At the HSE06 on r2SCAN+rVV10 geometries level, polar orthorhombic (Pca21) ZrO2 with Sc on 6.25% of the cation sites and Mo on 3.12% of the cation sites (stress-free, one quasi-random Zr29Sc2MoO64 cell, uniform polarization reversal through the tetragonal structure) shows a calculated VBM–CBM gap (at the transition state) of 3.55 eV.
At the CCSD(T)//ωB97X-D3(BJ) level, the gas-phase reaction between GeH4 and CF3 yielding GeH3 and CHF3 by abstraction (remark: the same calculation in ωB97M-V missed its lab check on activation energies; its basis overbinds saddles with such heavy atoms, so the barrier is probably too low) shows an activation enthalpy ΔH‡ at 298 K for the doublet pathway from isolated reactants of 15.3 kJ mol⁻¹.
At the optB88-vdW//rev-vdW-DF2 level, the reaction Al(acac)(CH3)2* → Al(CH3)2* + acac* on Rh(100) (acac: acetylacetonate) (remark: this method puts whole depositions too far uphill) shows a reaction energy for separately adsorbed reactants and products of 0.85 eV.
According to TASK, interstitial O near the SiO2/4H-SiC interfaces on both polar faces (4.6 Å into 4H-SiC from interface 1, Si face (0001) of 4H-SiC against SiO2, bonded to 1 C + 1 Si at charge 0 and to 3 Si at charge -2) (remark: one site in one model; shallow levels aren't counted) has a lowest-formation-energy charge state with the Fermi level at the valence band edge of 4H-SiC of 0.00 e and a q(EF = EC), 4H-SiC of -2 e.